Relaxed structures from a DFT study of W on Hf's site near the interface of amorphous HfO2 on amorphous SiO2

They can include metastable forms and reference structures, such as a clean host or a free molecule. Learned potentials proposed many of the starting structures, and made any amorphous part.

A periodic cell (Hf39O150Si35W, charge -3, net moment 1 μB), relaxed in r2SCAN:
225
Lattice="11 0 0 0 11 0 0 0 24.3671" pbc="T T T"
O 7.036 3.751 0.014
W 3.508 0.018 0.101
Si 8.014 2.454 0.179
Hf 8.017 7.372 0.173
O 0.681 8.98 0.507
O 1.161 3.418 0.551
O 7.091 1.347 0.958
O 9.322 2.881 1.054
Hf 4.207 7.678 1.099
Hf 10.58 4.733 1.225
O 6.155 8.07 1.239
O 1.897 0.389 1.388
O 8.723 5.858 1.478
O 8.9 8.684 1.452
Hf 7.28 10.115 1.455
Hf 10.993 10.624 1.493
O 4.217 1.185 1.636
O 9.065 0.161 1.946
Hf 2.458 2.368 1.955
O 0.611 5.975 2.367
O 3.351 6.495 2.514
O 3.003 8.836 2.464
O 4.273 3.437 2.614
Hf 5.76 1.995 2.74
O 5.81 10.849 2.779
O 0.149 1.373 2.907
Hf 3.655 10.635 2.949
O 7.402 3.109 2.967
O 0.179 9.162 3.004
Hf 9.23 1.926 3.069
O 9.846 4.135 3.222
O 1.536 3.56 3.339
Hf 7.917 5.048 3.294
Hf 1.635 7.664 3.438
Hf 9.332 8.357 3.425
O 7.531 9.274 3.382
O 5.964 5.622 3.564
O 2.691 1.224 3.773
Hf 4.043 5.125 3.773
O 8.123 0.676 4.301
Hf 0.365 4.999 4.37
O 8.312 6.791 4.412
O 10.806 7.066 4.458
O 5.483 1.526 4.701
O 2.162 5.945 4.719
Hf 1.161 1.984 4.847
O 4.382 9.985 4.782
Hf 6.432 10.234 4.775
O 9.986 2.345 5.114
O 2.087 8.658 5.166
O 9.428 9.132 5.334
O 3.94 3.849 5.403
O 7.599 4.423 5.436
O 0.287 0.203 5.474
O 4.446 6.351 5.548
O 6.088 8.313 5.461
Hf 6.552 6.34 5.568
O 1.274 3.813 5.822
Hf 9.216 0.285 5.963
O 10.15 5.252 6.099
Hf 4.049 8.39 6.12
Hf 9.75 7.275 6.231
Hf 4.458 2.127 6.326
O 2.453 1.566 6.513
Hf 9.02 3.564 6.504
Hf 2.75 5.093 6.625
O 7.285 10.606 6.602
Hf 0.962 9.816 6.712
O 8.398 1.75 7.108
O 7.978 6.737 7.098
O 0.384 7.9 7.245
O 2.815 9.653 7.392
O 4.883 0.436 7.468
O 3.19 6.936 7.547
O 5.928 2.774 7.619
O 9.909 10.199 7.589
O 5.065 8.678 7.904
O 0.017 2.916 8.036
O 3.401 3.57 7.967
O 1.255 5.432 8.07
Hf 6.8 0.858 8.154
O 5.744 5.644 8.18
O 1.002 0.197 8.38
Hf 1.795 2.028 8.402
O 8.783 4.121 8.467
Hf 1.669 7.345 8.838
Hf 7.74 5.894 8.94
Hf 4.004 10.266 8.951
Hf 5.084 3.903 9.23
Hf 10.824 4.52 9.205
O 9.721 6.355 9.339
Hf 4.87 7.279 9.303
O 3.327 1.194 9.506
Hf 10.267 10.587 9.509
O 8.441 0.964 9.573
O 6.109 10.357 9.553
O 3.177 8.44 9.713
O 0.431 8.827 9.714
O 6.917 7.471 9.825
O 3.727 5.732 9.966
O 5.953 2.078 10.067
O 6.881 4.476 10.199
O 1.406 3.486 10.277
Hf 8.005 2.757 10.472
O 1.039 6.205 10.545
O 9.06 9.167 10.56
O 0.018 0.876 10.801
O 9.841 3.588 10.869
Hf 10.367 7.559 10.921
Hf 7.078 9.273 10.907
O 4.009 3.567 11.037
O 5.147 8.259 11.306
O 3.912 10.523 11.276
Hf 4.251 1.598 11.362
Hf 2.565 4.972 11.422
Hf 0.293 2.498 11.785
O 9.003 6.541 12.058
Si 4.196 9.233 12.192
O 7.311 10.75 12.177
O 2.402 1.81 12.32
O 7.922 2.284 12.36
O 0.311 7.958 12.601
O 5.468 1.506 12.92
O 0.973 4.252 12.947
Si 7.027 1.093 13.006
O 3.44 5.822 13.024
O 7.267 8.159 13.024
O 2.936 8.617 13.01
Si 8.402 7.042 13.434
O 5.18 9.693 13.44
O 0.295 1.768 13.681
Si 1.841 1.361 13.79
O 2.003 10.797 14.023
Si 0.05 7.609 14.133
Si 6.148 8.63 14.151
O 9.598 4.112 14.304
O 7.707 5.889 14.332
Si 0.2 4.527 14.367
Si 4.298 5.999 14.359
O 5.332 7.268 14.415
O 9.459 7.822 14.405
Si 2.336 9.284 14.368
O 7.505 0.855 14.547
O 5.082 4.59 14.62
O 0.387 6.109 14.591
O 2.744 2.144 14.871
O 1.021 8.581 14.981
Si 8.413 4.739 15.228
O 7.018 9.343 15.329
O 3.433 9.264 15.561
O 3.449 6.248 15.746
Si 7.655 10.813 15.744
O 7.22 3.791 15.831
O 0.701 3.87 15.762
Si 5.596 3.897 15.991
Si 3.357 1.993 16.349
O 4.909 2.448 16.274
O 9.184 10.848 16.33
O 9.204 5.389 16.484
O 0.266 1.453 16.812
O 3.068 0.504 16.877
O 6.787 0.301 17.013
Si 3.354 9.936 17.021
Si 0.864 2.961 17.073
O 5.058 4.817 17.238
Si 4.193 6.202 17.189
O 2.466 2.917 17.347
O 5.303 7.362 17.415
Si 10.004 0.666 17.475
O 4.744 9.855 17.761
O 2.335 9.085 17.937
Si 8.944 5.739 18.031
O 7.612 6.579 18.147
O 9.134 1.832 18.235
Si 6.159 10.406 18.181
O 3.09 6.498 18.338
O 0.13 3.502 18.424
O 7.021 9.068 18.5
O 10.169 6.59 18.624
Si 6.439 7.555 18.554
O 10.482 10.659 18.654
O 8.69 4.366 18.835
Si 2.608 7.907 19.027
Si 9.678 3.123 19.071
O 5.987 0.313 19.479
O 1.244 7.629 19.77
O 5.92 7.167 20.036
Si 10.703 7.29 19.978
O 3.684 8.448 20.115
Si 9.956 10.294 20.157
O 9.938 8.686 20.287
O 8.448 10.825 20.323
Si 7.058 0.566 20.646
O 7.241 2.154 20.736
O 9.701 2.896 20.683
Si 4.744 7.65 21.058
O 10.555 6.269 21.213
O 10.875 0.026 21.261
Si 8.362 2.908 21.623
O 3.938 6.396 21.663
O 7.777 4.372 21.944
O 6.449 0.015 22.002
O 5.401 8.62 22.167
O 1.11 2.022 22.517
Si 0.535 0.49 22.675
O 2.546 4.332 22.748
O 5.159 4.334 22.657
O 1.134 7.648 22.725
Si 10.761 6.715 22.78
Si 3.865 5.303 22.877
O 1.801 10.396 22.872
O 8.54 2.104 23.023
Si 6.185 9.785 22.991
Si 6.67 4.699 23.108
O 9.468 7.524 23.228
Si 1.95 3.017 23.505
O 6.776 6.235 23.469
Si 1.642 8.893 23.629
O 7.545 9.319 23.738
O 10.869 5.445 23.761
O 10.633 0.352 23.971
O 3.217 8.824 24.082
O 3.119 2.146 24.199
O 3.927 6.101 24.264
O 5.434 10.38 24.275

A periodic cell (Hf39O150Si35W, charge -2), relaxed in r2SCAN:
225
Lattice="11 0 0 0 11 0 0 0 24.3671" pbc="T T T"
O 7.035 3.716 0.035
W 3.511 0.024 0.065
Si 8.042 2.439 0.187
Hf 7.994 7.381 0.16
O 1.154 3.434 0.55
O 0.711 8.993 0.508
O 7.14 1.313 0.971
O 9.34 2.891 1.07
Hf 4.213 7.678 1.057
Hf 10.618 4.747 1.218
O 6.165 8.032 1.252
O 2.018 0.309 1.513
O 8.686 5.851 1.489
O 8.901 8.657 1.466
Hf 7.32 10.117 1.483
Hf 0.051 10.622 1.514
O 4.26 1.234 1.597
O 9.117 0.134 1.979
Hf 2.472 2.352 1.954
O 0.633 5.986 2.365
O 3.386 6.49 2.505
O 3.045 8.831 2.452
O 4.284 3.453 2.61
Hf 5.771 1.992 2.739
O 5.814 10.844 2.772
O 0.198 1.398 2.872
Hf 3.665 10.652 2.918
O 7.421 3.112 2.963
O 0.193 9.142 3.005
Hf 9.256 1.922 3.067
O 9.823 4.196 3.242
Hf 7.917 5.048 3.237
O 1.535 3.57 3.327
Hf 1.66 7.669 3.422
Hf 9.341 8.341 3.429
O 7.545 9.274 3.401
O 6.006 5.593 3.654
O 2.748 1.26 3.8
Hf 4.046 5.121 3.767
O 8.13 0.685 4.292
Hf 0.393 4.997 4.377
O 8.299 6.75 4.383
O 10.817 7.058 4.453
O 5.504 1.514 4.701
O 2.191 5.949 4.712
O 4.396 9.978 4.78
Hf 6.434 10.242 4.776
Hf 1.192 1.984 4.852
O 10.008 2.358 5.086
O 2.098 8.654 5.155
O 9.448 9.116 5.329
O 3.948 3.851 5.392
O 7.622 4.46 5.447
O 0.295 0.205 5.453
O 6.106 8.28 5.465
O 4.478 6.331 5.584
Hf 6.538 6.348 5.664
O 1.294 3.818 5.816
Hf 9.222 0.282 5.956
O 10.175 5.255 6.1
Hf 4.026 8.404 6.114
Hf 9.794 7.271 6.243
Hf 4.463 2.122 6.318
O 2.456 1.569 6.522
Hf 9.042 3.567 6.505
Hf 2.763 5.09 6.643
O 7.296 10.604 6.591
Hf 0.968 9.837 6.717
O 8.411 1.75 7.091
O 8.011 6.787 7.099
O 0.407 7.913 7.245
O 2.829 9.672 7.378
O 4.899 0.437 7.458
O 3.173 6.95 7.523
O 5.936 2.777 7.6
O 9.919 10.206 7.58
O 5.071 8.67 7.879
O 0.02 2.925 8.011
O 3.415 3.572 7.959
O 1.264 5.434 8.066
O 5.79 5.671 8.102
Hf 6.81 0.869 8.153
O 1.005 0.202 8.37
Hf 1.794 2.031 8.418
O 8.792 4.137 8.451
Hf 1.674 7.35 8.844
Hf 7.765 5.913 8.942
Hf 4.022 10.274 8.948
Hf 5.102 3.907 9.218
Hf 10.83 4.519 9.199
O 9.747 6.365 9.325
Hf 4.884 7.289 9.299
O 3.337 1.191 9.494
O 6.119 10.357 9.542
Hf 10.27 10.592 9.509
O 8.447 0.982 9.568
O 3.192 8.442 9.695
O 0.44 8.834 9.711
O 6.923 7.478 9.819
O 3.764 5.723 9.938
O 5.961 2.088 10.048
O 6.885 4.495 10.177
O 1.411 3.483 10.261
Hf 8.002 2.763 10.486
O 1.061 6.208 10.54
O 9.068 9.175 10.56
O 0.037 0.891 10.773
O 9.843 3.591 10.858
Hf 10.377 7.566 10.926
Hf 7.085 9.28 10.919
O 4.017 3.566 11.012
O 5.152 8.264 11.294
O 3.918 10.522 11.263
Hf 4.244 1.599 11.363
Hf 2.579 4.973 11.413
Hf 0.296 2.503 11.786
O 8.992 6.556 12.036
Si 4.201 9.235 12.188
O 7.317 10.77 12.166
O 2.404 1.816 12.314
O 7.917 2.295 12.369
O 0.323 7.94 12.6
O 5.465 1.513 12.91
O 0.977 4.25 12.938
Si 7.023 1.1 13.015
O 3.447 5.823 13.003
O 7.273 8.174 13.025
O 2.945 8.615 13.006
Si 8.402 7.045 13.426
O 5.189 9.7 13.428
O 0.293 1.754 13.665
Si 1.843 1.357 13.787
O 2.019 10.795 14.007
Si 0.061 7.6 14.137
Si 6.145 8.633 14.153
O 9.595 4.122 14.283
O 7.705 5.891 14.317
Si 4.296 5.999 14.348
Si 0.2 4.522 14.364
O 5.329 7.269 14.396
O 9.468 7.813 14.395
Si 2.346 9.282 14.368
O 7.482 0.852 14.557
O 5.074 4.589 14.606
O 0.403 6.102 14.595
O 2.735 2.149 14.867
O 1.027 8.582 14.975
Si 8.407 4.738 15.216
O 7 9.343 15.34
O 3.44 9.264 15.563
O 3.442 6.253 15.729
O 0.68 3.841 15.753
O 7.212 3.791 15.813
Si 7.627 10.815 15.763
Si 5.587 3.9 15.981
Si 3.344 1.996 16.349
O 4.895 2.456 16.271
O 9.155 10.844 16.345
O 9.199 5.378 16.477
O 0.242 1.433 16.839
O 3.06 0.503 16.866
O 6.755 0.305 17.03
Si 3.344 9.937 17.025
Si 0.84 2.946 17.076
O 5.052 4.827 17.224
Si 4.183 6.21 17.176
O 2.442 2.909 17.348
O 5.289 7.374 17.399
Si 9.966 0.661 17.496
O 4.719 9.858 17.792
O 2.318 9.087 17.935
Si 8.927 5.734 18.022
O 7.603 6.591 18.117
O 9.09 1.833 18.235
Si 6.137 10.408 18.204
O 3.08 6.502 18.325
O 0.096 3.501 18.416
Si 6.428 7.558 18.537
O 7.008 9.073 18.504
O 10.153 6.571 18.631
O 10.407 10.663 18.696
O 8.655 4.368 18.833
Si 2.591 7.905 19.022
Si 9.644 3.124 19.061
O 5.958 0.292 19.519
O 1.224 7.626 19.76
O 5.908 7.156 20.018
Si 10.688 7.278 19.978
O 3.662 8.43 20.126
Si 9.893 10.271 20.194
O 9.907 8.663 20.297
O 8.382 10.773 20.425
Si 6.999 0.541 20.712
O 9.672 2.884 20.672
O 7.206 2.127 20.791
Si 4.736 7.627 21.046
O 10.555 6.27 21.229
O 10.811 0.001 21.305
Si 8.354 2.889 21.631
O 3.948 6.364 21.66
O 7.774 4.351 21.969
O 6.34 0.031 22.075
O 5.412 8.586 22.165
O 1.024 2.069 22.47
Si 0.511 0.519 22.669
O 5.151 4.297 22.684
O 1.101 7.727 22.698
O 2.54 4.314 22.751
Si 10.751 6.772 22.776
Si 3.864 5.281 22.877
O 1.811 10.461 22.855
O 8.571 2.092 23.037
Si 6.131 9.756 23.029
Si 6.663 4.666 23.127
O 9.436 7.557 23.212
Si 1.891 3.016 23.477
O 6.769 6.201 23.5
Si 1.663 8.945 23.616
O 10.873 5.523 23.797
O 7.513 9.347 23.771
O 10.695 0.402 24.028
O 3.242 8.8 24.001
O 2.99 2.05 24.155
O 3.918 6.076 24.266
O 5.348 10.277 24.348

A periodic cell (Hf39O150Si35W, charge -2, net moment 2 μB), relaxed in r2SCAN:
225
Lattice="11 0 0 0 11 0 0 0 24.3671" pbc="T T T"
Si 8.044 2.482 0.151
Hf 7.798 7.457 0.161
O 1.21 3.4 0.527
O 0.657 8.989 0.478
O 7.101 1.351 0.888
O 9.343 2.916 1.054
Hf 4.206 7.64 1.138
Hf 10.612 4.77 1.17
O 4.822 9.787 1.216
O 8.702 5.917 1.439
O 6.116 7.397 1.4
O 8.778 8.765 1.431
O 2.056 0.171 1.505
Hf 0.055 10.614 1.517
O 4.261 1.148 1.575
Hf 7.307 10.287 1.567
Hf 2.396 2.232 1.949
O 9.125 0.223 1.983
O 0.625 5.95 2.374
O 4.172 3.431 2.548
O 2.938 8.843 2.533
O 3.314 6.498 2.56
O 0.271 1.444 2.797
Hf 5.715 2.099 2.817
O 7.436 3.091 2.939
O 5.928 0.07 2.988
O 0.108 9.117 2.986
Hf 3.769 10.566 2.976
Hf 9.295 1.975 3.087
Hf 7.86 5.086 3.108
O 9.771 4.228 3.208
O 1.573 3.544 3.366
Hf 9.258 8.316 3.384
O 7.462 9.265 3.394
Hf 1.6 7.66 3.463
O 5.936 5.42 3.697
O 2.794 1.204 3.793
Hf 3.949 5.067 3.763
O 8.21 0.682 4.329
O 8.204 6.713 4.302
Hf 0.352 4.961 4.38
O 10.741 7.042 4.434
O 5.522 1.726 4.785
O 2.121 5.953 4.752
O 4.435 10.005 4.824
Hf 1.254 1.988 4.881
Hf 6.488 10.221 4.859
O 10.075 2.412 5.067
O 2.092 8.66 5.188
O 9.364 9.094 5.288
O 0.316 0.204 5.447
O 3.877 3.854 5.41
O 7.602 4.439 5.493
O 6.095 8.251 5.479
O 4.442 6.327 5.576
Hf 6.512 6.279 5.641
O 1.273 3.814 5.848
Hf 9.262 0.278 5.978
O 10.166 5.272 6.108
Hf 4.036 8.38 6.142
Hf 9.791 7.294 6.248
Hf 4.478 2.182 6.405
Hf 9.044 3.58 6.511
O 2.47 1.574 6.55
Hf 2.733 5.104 6.658
Hf 1.002 9.84 6.725
O 7.341 10.598 6.652
O 8.45 1.75 7.095
O 8.003 6.781 7.07
O 0.418 7.913 7.239
O 2.854 9.689 7.394
O 4.933 0.454 7.474
O 3.176 6.96 7.543
O 9.951 10.154 7.573
O 5.972 2.805 7.669
O 5.083 8.676 7.892
O 0.023 2.93 8.037
O 3.43 3.585 7.978
O 1.26 5.444 8.092
O 5.784 5.68 8.112
Hf 6.838 0.889 8.182
O 1.003 0.215 8.369
Hf 1.793 2.04 8.45
O 8.798 4.15 8.457
Hf 7.767 5.926 8.921
Hf 1.674 7.362 8.863
Hf 4.048 10.285 8.962
Hf 10.821 4.525 9.214
Hf 5.108 3.931 9.265
O 9.746 6.382 9.322
Hf 4.891 7.294 9.314
O 3.349 1.196 9.505
Hf 10.28 10.597 9.506
O 8.462 1.004 9.585
O 6.138 10.368 9.557
O 3.198 8.452 9.706
O 0.447 8.845 9.714
O 6.934 7.486 9.821
O 3.774 5.724 9.951
O 5.967 2.099 10.097
O 6.897 4.516 10.192
O 1.415 3.486 10.268
Hf 7.996 2.777 10.522
O 1.06 6.224 10.558
O 9.073 9.189 10.561
O 0.059 0.893 10.763
O 9.845 3.595 10.875
Hf 10.374 7.58 10.932
Hf 7.093 9.282 10.936
O 4.015 3.57 11.041
O 5.159 8.264 11.298
O 3.932 10.524 11.272
Hf 4.252 1.601 11.387
Hf 2.573 4.976 11.424
Hf 0.301 2.499 11.792
O 9.004 6.562 12.042
Si 4.206 9.232 12.195
O 7.326 10.774 12.18
O 2.402 1.806 12.318
O 7.914 2.299 12.402
O 0.306 7.99 12.605
O 5.465 1.506 12.938
O 0.988 4.248 12.931
Si 7.026 1.095 13.043
O 3.454 5.832 12.991
O 7.274 8.17 13.03
O 2.948 8.61 13.007
Si 8.405 7.043 13.432
O 5.195 9.692 13.434
O 0.291 1.749 13.665
Si 1.839 1.345 13.79
O 2.011 10.782 14.004
Si 0.055 7.617 14.138
Si 6.147 8.623 14.163
O 9.604 4.114 14.273
O 7.705 5.877 14.303
Si 4.301 5.988 14.339
Si 0.204 4.529 14.353
O 5.334 7.256 14.399
O 9.462 7.814 14.408
Si 2.352 9.274 14.372
O 7.484 0.836 14.583
O 5.07 4.572 14.586
O 0.399 6.111 14.561
O 2.735 2.132 14.868
O 1.035 8.575 14.986
Si 8.405 4.721 15.2
O 7.001 9.329 15.351
O 3.454 9.262 15.56
O 0.706 3.865 15.738
O 3.425 6.232 15.702
O 7.207 3.772 15.79
Si 7.631 10.796 15.787
Si 5.582 3.88 15.963
O 4.896 2.433 16.26
Si 3.344 1.975 16.351
O 9.165 10.818 16.357
O 9.188 5.362 16.464
O 0.247 1.45 16.786
O 3.043 0.484 16.869
Si 3.333 9.916 17.032
O 6.758 0.278 17.057
Si 0.851 2.956 17.053
O 5.041 4.811 17.199
Si 4.151 6.182 17.156
O 2.45 2.903 17.341
O 5.228 7.369 17.391
Si 9.998 0.663 17.473
O 4.697 9.859 17.822
O 2.289 9.04 17.898
Si 8.874 5.713 18.004
O 7.517 6.521 18.073
O 9.107 1.828 18.2
Si 6.131 10.375 18.226
O 3.03 6.443 18.29
O 0.099 3.509 18.387
Si 6.381 7.525 18.523
O 6.994 9.026 18.483
O 10.067 6.584 18.62
O 10.505 10.703 18.681
O 8.639 4.342 18.813
Si 9.652 3.116 19.033
Si 2.54 7.848 18.982
O 5.965 0.231 19.561
O 1.179 7.542 19.721
O 5.862 7.139 20.002
Si 10.63 7.277 19.96
O 3.599 8.39 20.078
Si 9.949 10.3 20.162
O 9.916 8.697 20.255
O 8.448 10.831 20.331
O 9.7 2.875 20.642
Si 7.051 0.533 20.704
O 7.23 2.127 20.741
Si 4.689 7.636 21.022
O 10.424 6.316 21.237
O 10.861 10.971 21.319
Si 8.369 2.893 21.586
O 3.922 6.361 21.647
O 7.779 4.354 21.891
O 6.52 0.037 22.11
O 5.318 8.666 22.083
O 1.032 2.077 22.445
O 1.001 7.784 22.628
Si 0.531 0.537 22.678
O 2.589 4.263 22.75
O 5.164 4.316 22.694
Si 10.623 6.853 22.773
Si 3.867 5.292 22.875
O 1.855 10.494 22.913
O 8.592 2.132 23.009
Si 5.683 9.986 23.02
Si 6.691 4.711 23.052
O 6.796 6.266 23.302
O 9.339 7.659 23.253
Si 1.953 2.96 23.461
Si 1.598 8.936 23.581
O 10.834 5.6 23.785
O 10.712 0.417 24.034
O 3.167 8.825 24.014
O 6.921 9.417 24.048
O 3.015 1.893 24.08
O 3.849 6.114 24.246
O 7.095 3.807 24.363
W 3.684 10.889 24.356

A periodic cell (Hf39O150Si35W, charge -1, net moment 1 μB), relaxed in r2SCAN:
225
Lattice="11 0 0 0 11 0 0 0 24.3671" pbc="T T T"
O 7.184 3.845 0.015
Si 8.103 2.505 0.156
Hf 7.759 7.498 0.186
O 1.633 3.084 0.4
O 0.662 8.951 0.475
O 7.144 1.385 0.896
O 9.404 2.942 1.071
Hf 4.135 7.588 1.093
O 4.665 9.851 1.108
Hf 10.407 4.9 1.234
O 2.096 0.17 1.406
O 6.041 7.466 1.366
O 8.796 8.783 1.437
O 4.202 1.254 1.493
Hf 0.09 10.605 1.482
O 8.678 5.974 1.572
Hf 7.403 10.344 1.587
O 9.181 0.254 1.965
Hf 2.37 2.256 2.085
O 0.596 5.941 2.385
O 3.278 6.476 2.543
O 2.951 8.841 2.536
O 4.186 3.444 2.643
O 0.311 1.448 2.783
Hf 5.715 2.104 2.788
O 5.887 0.052 2.902
O 7.437 3.097 2.952
O 0.116 9.129 2.977
Hf 3.759 10.584 2.957
Hf 9.332 1.999 3.106
O 9.771 4.217 3.266
Hf 7.841 5.064 3.327
O 1.573 3.549 3.431
Hf 9.267 8.326 3.404
O 7.481 9.307 3.402
Hf 1.597 7.673 3.479
O 2.758 1.129 3.848
Hf 3.953 5.109 3.812
O 5.932 5.494 3.758
O 8.209 0.707 4.296
Hf 0.358 4.978 4.42
O 8.216 6.775 4.412
O 10.744 7.054 4.438
O 5.504 1.669 4.76
O 2.124 5.967 4.767
O 4.417 9.998 4.791
Hf 6.454 10.262 4.843
Hf 1.246 1.986 4.958
O 10.089 2.406 5.09
O 2.076 8.671 5.194
O 9.395 9.127 5.288
O 3.885 3.867 5.435
O 0.301 0.207 5.459
O 7.652 4.469 5.465
O 6.083 8.283 5.501
O 4.422 6.358 5.611
Hf 6.487 6.342 5.751
O 1.272 3.835 5.885
Hf 9.242 0.279 5.974
O 10.167 5.293 6.132
Hf 4.006 8.408 6.159
Hf 9.768 7.309 6.253
Hf 4.473 2.179 6.404
O 2.462 1.591 6.586
Hf 9.075 3.579 6.56
O 7.314 10.623 6.624
Hf 2.731 5.112 6.702
Hf 0.973 9.843 6.743
O 8.435 1.758 7.092
O 8.005 6.819 7.125
O 0.397 7.92 7.248
O 2.83 9.705 7.406
O 4.919 0.459 7.478
O 3.155 6.981 7.56
O 9.913 10.17 7.582
O 5.963 2.815 7.653
O 5.065 8.689 7.901
O 10.99 2.96 8.024
O 3.419 3.591 7.997
O 1.252 5.457 8.116
O 5.799 5.705 8.079
Hf 6.82 0.902 8.193
O 0.968 0.234 8.355
Hf 1.762 2.049 8.498
O 8.775 4.165 8.475
Hf 1.653 7.381 8.879
Hf 7.765 5.949 8.969
Hf 4.036 10.292 8.98
Hf 10.809 4.543 9.236
Hf 5.096 3.939 9.272
O 9.744 6.391 9.348
Hf 4.874 7.309 9.33
O 3.327 1.196 9.511
Hf 10.252 10.619 9.512
O 8.448 1.025 9.589
O 6.125 10.382 9.563
O 3.183 8.462 9.717
O 0.429 8.87 9.715
O 6.914 7.505 9.837
O 3.788 5.721 9.952
O 5.951 2.112 10.083
O 6.873 4.535 10.205
O 1.398 3.497 10.266
Hf 7.977 2.793 10.535
O 1.061 6.247 10.578
O 9.057 9.21 10.574
O 0.074 0.933 10.722
O 9.829 3.606 10.884
O 3.998 3.572 11.039
Hf 10.367 7.609 10.955
Hf 7.077 9.298 10.959
O 5.14 8.275 11.305
O 3.914 10.53 11.28
Hf 4.227 1.605 11.401
Hf 2.567 4.988 11.438
Hf 0.285 2.511 11.807
O 8.989 6.583 12.042
Si 4.187 9.239 12.21
O 7.311 10.801 12.181
O 2.383 1.808 12.324
O 7.892 2.322 12.411
O 0.286 8.028 12.624
O 5.445 1.524 12.939
O 0.988 4.253 12.925
O 3.447 5.839 12.997
O 7.263 8.185 13.037
O 2.938 8.609 13.027
Si 7.005 1.116 13.052
Si 8.39 7.052 13.439
O 5.184 9.704 13.439
O 0.274 1.742 13.665
Si 1.823 1.339 13.799
O 1.996 10.777 14.006
O 9.6 4.119 14.248
Si 0.039 7.631 14.154
Si 6.133 8.634 14.172
Si 0.198 4.539 14.348
O 7.695 5.875 14.297
Si 4.294 5.994 14.348
O 5.324 7.264 14.399
O 9.445 7.814 14.423
Si 2.339 9.274 14.393
O 0.394 6.119 14.547
O 7.456 0.854 14.587
O 5.061 4.576 14.587
O 2.724 2.123 14.872
O 1.021 8.579 15.009
Si 8.398 4.713 15.185
O 6.984 9.341 15.358
O 3.438 9.265 15.582
O 0.701 3.866 15.724
O 3.424 6.237 15.714
O 7.201 3.765 15.774
Si 7.61 10.811 15.788
Si 5.578 3.88 15.961
O 4.889 2.435 16.257
O 9.148 10.835 16.336
Si 3.339 1.975 16.355
O 9.191 5.338 16.449
O 0.243 1.452 16.78
O 3.038 0.488 16.887
Si 0.847 2.959 17.042
O 6.74 0.295 17.058
Si 3.321 9.919 17.055
O 5.05 4.814 17.201
Si 4.163 6.187 17.163
O 2.444 2.911 17.336
O 5.249 7.37 17.382
Si 9.987 0.664 17.456
O 4.687 9.856 17.842
O 2.284 9.044 17.935
Si 8.895 5.705 17.988
O 7.569 6.562 18.055
O 9.106 1.825 18.201
Si 6.119 10.393 18.229
O 3.049 6.453 18.306
O 0.095 3.518 18.372
Si 6.41 7.54 18.502
O 6.994 9.052 18.485
O 10.12 6.543 18.593
O 10.475 10.673 18.646
O 8.637 4.344 18.814
Si 9.655 3.118 19.022
Si 2.544 7.845 19.009
O 5.952 0.266 19.559
O 1.188 7.532 19.764
Si 10.631 7.246 19.947
O 5.897 7.135 19.981
O 3.611 8.375 20.112
Si 9.913 10.258 20.116
O 9.883 8.656 20.217
O 8.42 10.806 20.315
O 9.731 2.866 20.631
Si 7.049 0.549 20.692
O 7.256 2.136 20.771
Si 4.726 7.604 21.006
O 10.377 6.283 21.22
O 10.82 10.918 21.28
Si 8.419 2.896 21.591
O 3.989 6.314 21.629
O 7.86 4.369 21.905
O 6.509 0.044 22.102
O 5.375 8.615 22.091
O 1.104 1.966 22.365
Si 0.518 0.468 22.619
O 2.734 4.119 22.611
O 0.967 7.685 22.638
O 5.257 4.285 22.697
Si 3.932 5.224 22.832
Si 10.578 6.775 22.765
O 1.815 10.392 22.845
O 8.642 2.137 23.021
Si 5.723 9.949 22.984
Si 6.766 4.719 23.057
Si 2.201 2.75 23.273
O 6.821 6.272 23.327
O 9.323 7.603 23.296
O 3.358 1.551 23.461
Si 1.56 8.863 23.547
O 10.776 5.516 23.783
O 10.72 0.372 23.993
O 3.138 8.776 23.957
O 6.921 9.458 24.079
O 3.833 6.038 24.214
W 3.66 10.866 24.246
